Simulation summary

[r2SCAN+rVV10] bare Ta(110), surface Ta atom (bonded to 10 Ta, and to 3 C of the adsorbate; 0.2 Å above the adsorbate-free surface's top heavy atom) beside the adsorbed product of the step RuCp2 → Ru(C5H5)* + C5H5*, coverage 0.81 per nm² (remark: the product may have lower forms): shortest bond length Ta-Ta = 2.81 Å, longest bond length Ta-Ta = 3.53 Å, shortest bond length Ta-C (to the adsorbate) = 2.22 Å, longest bond length Ta-C (to the adsorbate) = 2.46 Å
[r2SCAN on HSE06 geometries] B1 magnesia, Na_Mg–Na_Mg complex, charge -1, spin 1/2, about C2v symmetry, nucleus: Mg with 6 O at 2.07 to 2.19 Å, 2.19 Å from the atom with the most spin, mean of 2 alike (remark: HSE06, which gave the structure, may spread the hole too far): quadrupole coupling eQVzz/h of ²⁵Mg = 2.93 MHz, net spin on the atom (in its Voronoi cell) = -0.004 electrons
[r2SCAN meta-GGA] In-Ga-O in the amorphous phase (In:Ga at. ratio 1:5), O atom (bonded to 2 In and 1 Ga; 3.91 Å from the defect) at an O vacancy (charge 0; the missing O was bonded to 3 Ga; nearest metals Ga at 1.5 Å, Ga at 2.0 Å, Ga at 2.1 Å, In at 3.5 Å and Ga at 3.7 Å) (remark: such values missed their lab check; a learned potential made the glass): quadrupole coupling C_Q of ¹⁷O = 4.04 MHz, field-gradient asymmetry η = 0.48
[rev-vdW-DF2] Al(CH₃)₂ClF* on Al-terminated D0₂₃ (tI16) ZrAl₃(110): net Bader charge on the adsorbate = -0.98 e, work function change on adsorption (one adsorbate per 1.47 nm²) = 0.13 eV, highest harmonic wavenumber of the adsorbate = 3009 cm-1
[TASK on r2SCAN geometries] 4H-SiC (P63mc) with Ti on 1.56% of the Si sites (7.6×10²⁰ cm⁻³), periodic array of neutral dopants, site beside 4 C (quasi-cubic), at the undoped r2SCAN lattice, site symmetry 3m, no spin-orbit coupling (remark: not checked against measurements; another form is close in energy, and other methods may prefer it): shift of the valence band edge on doping (aligned at the host's cores) = -0.047 eV, spectral weight kept by the valence band edge = 97 %, share of the valence band edge on Ti = 0.8 %, shift of the conduction band edge on doping (aligned at the host's cores) = -0.057 eV, spectral weight kept by the conduction band edge = 84 %, share of the conduction band edge on Ti = 15 %
[r2SCAN meta-GGA] wurtzite aluminium nitride, Be_Al center, charge 0, C3v symmetry, atom: the defect's Be, with 3 N as neighbours: on-site force constant (stiffest axis, with all other atoms held) = 13.3 eV/Å², on-site force constant (middle axis, with all other atoms held) = 13.3 eV/Å², on-site force constant (softest axis, with all other atoms held) = 6.93 eV/Å²
[LAK on r2SCAN geometries] In-Ga-O in the amorphous phase (In:Ga at. ratio 1:2), Ga atom (bonded to 4 O; 2.65 Å from the defect) at interstitial H (charge -1; as a hydroxyl; nearest metals Ga at 2.3 Å, Ga at 2.5 Å, Ga at 2.5 Å, Ga at 2.6 Å and In at 3.0 Å) (remark: such values missed their lab check; a learned potential made the glass; metals trap two of the electrons, and in HSE06 such forms are almost never as stable as charge +1; includes a lasting rearrangement of the glass; the sign means little, as η is near 1): quadrupole coupling C_Q of ⁷¹Ga = -24.7 MHz
[HSE06 hybrid DFT] α-quartz germanium oxide (P3₁21), F_O–Y_Ge complex, charge +1, spin 1/2, about C1 symmetry, nucleus: F with 1 Ge at 1.82 Å and 1 Y at 2.19 Å, part of the defect, 2.94 Å from the atom with the most spin (remark: in a test radical the isotropic part was over 25% off the all-electron value): principal ¹⁹F hyperfine value (smallest in size) = 0.06 MHz, principal ¹⁹F hyperfine value (middle in size) = -6.16 MHz, principal ¹⁹F hyperfine value (largest in size) = -6.75 MHz, core-polarization part of the isotropic ¹⁹F hyperfine coupling = 0.14 MHz
[PBEsol ΔSCF on r2SCAN geometries] HfZrO4 (Pc), Al on Zr's site next to Ta on Hf's site, polar orthorhombic phase, Hf and Zr in alternate (001) planes, charge -2, atom: O with 1 Al at 1.92 Å, 1 Ta at 1.98 Å and 1 Zr at 2.21 Å, 1.9 Å from the defect (remark: such values missed their lab check): core-level O 1s binding-energy shift (relative to the same site in the perfect crystal) = 0.02 eV, core-level O 1s binding-energy shift (relative to the mean over O's sites in the perfect crystal) = -0.20 eV
[RPBE//rev-vdW-DF2] MoOF₄(ads) → MoF₄(ads) + O(ads) on Mo(110) at a CO precoverage of 10.7 nm⁻², 1.12 nm² of surface per periodic cell (remark: a ligand has nearly left the adsorbed molecule; the barrier may be far too high, as the path may not begin at the reactant's lowest pose; the saddle has no imaginary mode on a rigid slab; the reactant is unbound in this method, so this means little): activation barrier from the adsorbed reactant = 0.81 eV
[HSE06 on r2SCAN geometries] In-Ga-O in the amorphous phase (In:Ga at. ratio 2:1), O atom (bonded to 3 In and 1 Ga at 1.90 to 2.26 Å), undefected host, quenched structure no. 4 (remark: such values missed their lab check; a learned potential made the glass): quadrupole coupling C_Q of ¹⁷O = -3.33 MHz
[RPBE] SiC (P63mc), 6H polytype, in shear on (10-10) along [-12-10], other stresses relaxed (remark: the same calculation in r2SCAN missed its lab check): ideal shear strength (first peak of the true stress) = 33.2 GPa
[r2SCAN ΔSCF on r2SCAN+rVV10 geometries] a-Si₃N₄ with 4.3 F/nm² and 4.3 NH/nm², O atom (in C2H3O2; bonded to C, and to Si of the surface) of reacted acetic acid (split into C2H3O2 (on Si) and H (on N)), θ = 0.86 nm⁻² (remark: not checked against measurements; one small patch, and a learned potential made the glass; the surface is metastable, as it has a lower form; other products may be lower): core-level O 1s binding-energy shift (relative to O bonded to C in gaseous AcOH) = -0.60 eV, initial-state part of the O 1s shift (relative to O bonded to C in gaseous AcOH) = 1.07 eV, final-state (screening) part of the O 1s shift (relative to O bonded to C in gaseous AcOH) = -1.67 eV
[TASK] N on O's site near the interface of SiO2 on Si(001), 0.3 Å into the Si from interface 2, at a site bonded to 2 Si (remark: one site in one model; the same calculation in HSE06 missed its lab check): transition level above valence band of Si (0/-1) = 0.14 eV
[HSE06 hybrid DFT] corundum (aluminium oxide), Cl_O–La_Al complex, charge 0, spin 1/2, about C1 symmetry, nucleus: Cl with 3 Al at 2.13 to 2.25 Å and 1 La at 2.61 Å, part of the defect, 2.61 Å from the atom with the most spin (remark: this charge is never the stable one; the isotropic part lacks core polarization; in a test radical the isotropic part was over 25% off the all-electron value): principal ³⁵Cl hyperfine value (smallest in size) = -1.10 MHz, principal ³⁵Cl hyperfine value (middle in size) = -1.93 MHz, principal ³⁵Cl hyperfine value (largest in size) = -3.43 MHz
[PBE0-D3(BJ)//ωB97X-D3(BJ)] gas-phase dissociative electron attachment e⁻ + Se(NHMe)(NEtMe) → Se(NHMe) + NEtMe⁻ (remark: not checked against measurements): thermochemical threshold energy at 0 K = 1.25 eV
[PBEsol on r2SCAN geometries] added Ca atom in a-SiCN:H (H content 21 at.%), charge q = 0, average of all cells (remark: not checked against measurements; the glass is a bond-switching model; the guest binds to a flaw of the glass in some cells; may be too low, as a lower state was found): barrier to migrate 10 Å from its lowest site = 2.78 eV
[DFT (PBEsol)] adsorbed magnesium cluster of 4 atoms on single-layer MoTe₂, lowest-energy structure found, unreacted with the surface (remark: the same calculation in r2SCAN+rVV10 missed its lab check; the program warned about an electronic state): energy to detach one atom as an isolated adatom = 0.48 eV
[HSE06 at r2SCAN's lattice] bixbyite In2O3 (Ia-3), N on O's site next to W on In's site, charge +2, C1 symmetry, local vibrational mode: the highest of 6, mainly a stretch of W-N (remark: its lab check passed, but had no case like this): harmonic wavenumber = 947 cm-1
[r2SCAN+rVV10] Mg-Zr co-doped h-BN-like AlN (8.33% Mg, 8.33% Zr of cation sites), constrained to be planar, pinned to the wurtzite polymorph's (0001) surface mesh, biaxial in-plane strain of -3%, cation disorder from a single Al₄₀Mg₄Zr₄N₄₈ SQS: effective coordination number of Al = 3.2, mean bond length of Al = 1.773 Å, effective coordination number of Mg = 3.5, mean bond length of Mg = 1.918 Å, effective coordination number of Zr = 3.7, mean bond length of Zr = 1.973 Å
[HSE06 on r2SCAN geometries] amorphous indium gallium zinc oxide with an atomic ratio of In:Ga:Zn = 1:2:1, Zn atom (bonded to 4 O; 3.79 Å from the defect) at an O vacancy holding two H (charge +2; as one H on metal and a hydroxyl; the missing O was bonded to 2 In, 1 Ga and 1 Zn; nearest metals Zn at 2.0 Å, In at 2.2 Å, In at 2.3 Å, Ga at 2.5 Å and In at 3.4 Å) (remark: such values missed their lab check; a learned potential made the glass): quadrupole coupling C_Q of ⁶⁷Zn = 40.9 MHz
[rev-vdW-DF2] SiF₃I(ads) on HfSi(210) (Si-term., b < c < a) (remark: this method missed its lab check): adsorption energy (negative if bound) = -0.70 eV, formation energy (against HF(g), SiH4(g), HI(g) and H2(g)) = -5.13 eV
[r2SCAN+rVV10] α-cristobalite SiO2(101) with 4.9 single silanols per nm², band of the Si-O stretch of O bonded to Hf and Si (mixed with the Hf-O stretch of O bonded to Hf and Si; one mode per cell) at the reacting site after the step Hf-O-H* + ZnEt2 → Hf-O-ZnEt* + C2H6 (earlier: HfCl4 binds at O-H and loses Cl as HCl, then H2O replaces the grafted group's Cl with OH, releasing HCl (three times)), 1.6 nm² cell (remark: the product may have lower forms): mean length of the stretching bonds = 1.610 Å, Cartesian force constant between the bond's two atoms (along the bond) = 26.4 eV/Å², share of the named motion in the band = 60 %
[optB86b-vdW on r2SCAN geometries] titanium (P6₃/mmc), Beᵢ center (remark: not checked against measurements): solution energy (against bulk Be) = 1.66 eV
[PW6B95-D3(BJ)//ωB97X-D3(BJ)] vapor-phase conversion of ScCl₃ to Sc(CH₃C(O)O)Cl₂ by protonolysis with CH₃C(O)OH (byproduct HCl) (remark: the same calculation in ωB97M-V missed its lab check on activation energies; the saddle lies below the separated products): activation enthalpy at 298 K (from separated reactants, singlet path) = -75.7 kJ/mol
[binary-encounter-Bethe (BEB) theory on G0W0 levels//ωB97X-D3(BJ)] gaseous SH(OiPr), name: hydrido(isopropoxo)sulfur (remark: not checked against measurements): electron energy at the peak of the ionization cross section = 74 eV
[r2SCAN+rVV10 on r2SCAN geometries] clean Si(100)-p(2×2) asymmetric-dimer surface after addition of 10.2 Cl/nm², one impact of a neutral 5 eV H atom, impinging along the normal, aimed 0.1 Å from the highest Si, with the line 1.85 Å from an Cl atom 1.0 Å over the top and 0.10 Å from an Si atom in the top level, surface at 0 K, at maximum projectile force (remark: not checked against measurements; one trajectory, not a mean): potential energy (relative to the slab at rest and the projectile far away) = 4.72 eV
[LC-ωPBE-D3(BJ)/SMD//B3LYP-D4 with no outer waters] aqueous complexation reaction [Rh(H₂O)₆]3+ + NH₃ = [Rh(NH₃)(H₂O)₅]3+ + H₂O (remark: the same calculation in ωB97M-V/SMD missed its lab check; the method's mean absolute error on like measurements is 10.4 log units): log10 of the binding constant at 25 °C = 15.4
[BEEF-vdW on rev-vdW-DF2 geometries] pristine Pt(111), ordered monolayer of the carboxylic acid C7H5F9O2 (R-COOH → RCOO* + ½ H2, R = 1H,1H,2H,2H-perfluorohexyl), 3.75 molecules/nm², 1 per cell (remark: this kind of calculation missed its lab check; such changes were mostly too negative): change in work function on coating = 0.22 eV
[HSE06 on r2SCAN geometries] amorphous indium gallium zinc oxide with an atomic ratio of In:Ga:Zn = 10:1:1, In atom (bonded to 6 O; 2.73 Å from the defect) at two interstitial H from a split H2 (charge 0; as one H on metal and a hydroxyl; the metals nearest to either H are In at 1.9 Å, In at 2.0 Å, In at 2.5 Å, In at 2.6 Å and In at 2.7 Å) (remark: such values missed their lab check, which had only other elements; a learned potential made the glass): quadrupole coupling C_Q of ¹¹⁵In = 247 MHz
[r2SCAN meta-GGA] amorphous indium gallium zinc oxide with an atomic ratio of In:Ga:Zn = 2:1:2, In atom (bonded to 6 O; 3.85 Å from the defect) at interstitial H (charge +1; as a hydroxyl; nearest metals Zn at 2.5 Å, In at 2.6 Å, In at 2.7 Å, Zn at 2.9 Å and In at 3.1 Å) (remark: such values missed their lab check, which had only other elements; a learned potential made the glass): quadrupole coupling C_Q of ¹¹⁵In = -198 MHz, field-gradient asymmetry η = 0.73
[PBEsol ΔSCF on r2SCAN+rVV10 geometries] bare Ge(100) in the p(2×2) buckled-dimer reconstruction, surface Ge atom (bonded to 3 Ge, and to Cl of the adsorbate; 0.5 Å below the adsorbate-free surface's top heavy atom) beside reacted PCl3 (split into Cl2P (on Ge) and Cl (on Ge)), θ = 0.78 nm⁻² (remark: its lab check passed, but had no case like this; a 3p hole stands in for the 3d one; other products may be lower): core-level Ge 3d5/2 binding energy (from the vacuum level of the adsorbate-free surface, calibrated to one measured line) = 34.25 eV, core-level Ge 3d5/2 binding-energy shift (relative to the substrate's own line) = 0.43 eV